Simulation summary

| crystal | system | functional | remark | result |
|---|---|---|---|---|
| gaseous Hf(CF3)(NMe2)3 | name: tris(dimethylamido)(trifluoromethyl)hafnium | binary-encounter-Bethe (BEB) theory on Hartree-Fock orbitals with an ωB97M-V threshold | not checked against measurements | peak value of the total electron ionisation cross-section Q_ion 30.5 Å²; position of the maximum in the electron ionisation cross-section 84 eV |
| gaseous NbBr2 | name: niobium dibromide | binary-encounter-Bethe (BEB) theory on G0W0 levels//ωB97X-D3(BJ) | not checked against measurements | peak value of the total electron ionisation cross-section Q_ion 14.3 Å²; position of the maximum in the electron ionisation cross-section 60 eV |
| gaseous OsO2F | name: fluorodioxoosmium | binary-encounter-Bethe (BEB) theory on G0W0 levels//ωB97X-D3(BJ) | not checked against measurements | peak value of the total electron ionisation cross-section Q_ion 8.85 Å²; position of the maximum in the electron ionisation cross-section 96 eV |
| gaseous WMe5 | name: pentamethyltungsten | binary-encounter-Bethe (BEB) theory on G0W0 levels//ωB97X-D3(BJ) | not checked against measurements | peak value of the total electron ionisation cross-section Q_ion 24.1 Å²; position of the maximum in the electron ionisation cross-section 68 eV |
| gaseous TiCl3(NH2) | name: amidotrichlorotitanium | binary-encounter-Bethe (BEB) theory on G0W0 levels//ωB97X-D3(BJ) | not checked against measurements | peak value of the total electron ionisation cross-section Q_ion 16.4 Å²; position of the maximum in the electron ionisation cross-section 72 eV |
| gaseous chd | name: 1,3-cyclohexadiene | binary-encounter-Bethe (BEB) theory on G0W0 levels//ωB97X-D3(BJ) | this method missed its lab check | peak value of the total electron ionisation cross-section Q_ion 15.4 Å² |
| gaseous As(vinyl) | name: vinylarsenic | binary-encounter-Bethe (BEB) theory on Hartree-Fock orbitals with an ωB97M-V threshold | this method missed its lab check | peak value of the total electron ionisation cross-section Q_ion 8.83 Å² |
| gaseous ZnEt(nPr) | name: ethyl(propyl)zinc | binary-encounter-Bethe (BEB) theory on G0W0 levels//ωB97X-D3(BJ) | this method missed its lab check | peak value of the total electron ionisation cross-section Q_ion 18.3 Å² |
| gaseous Pd(OAc)2 | name: bis(acetato)palladium | binary-encounter-Bethe (BEB) theory on G0W0 levels//ωB97X-D3(BJ) | not checked against measurements | peak value of the total electron ionisation cross-section Q_ion 21.6 Å²; position of the maximum in the electron ionisation cross-section 87 eV |
| gaseous Zn(allyl)2 | name: bis(allyl)zinc | binary-encounter-Bethe (BEB) theory on Hartree-Fock orbitals with an ωB97M-V threshold | this method missed its lab check | peak value of the total electron ionisation cross-section Q_ion 17.9 Å² |
| gaseous Si(SiMe3)Cl2 | name: dichloro(trimethylsilyl)silicon | binary-encounter-Bethe (BEB) theory on Hartree-Fock orbitals with an ωB97M-V threshold | this method missed its lab check | peak value of the total electron ionisation cross-section Q_ion 21.0 Å² |
| gaseous RhI(CO)2 | name: dicarbonyliodorhodium | binary-encounter-Bethe (BEB) theory on G0W0 levels//ωB97X-D3(BJ) | not checked against measurements | peak value of the total electron ionisation cross-section Q_ion 17.2 Å²; position of the maximum in the electron ionisation cross-section 74 eV |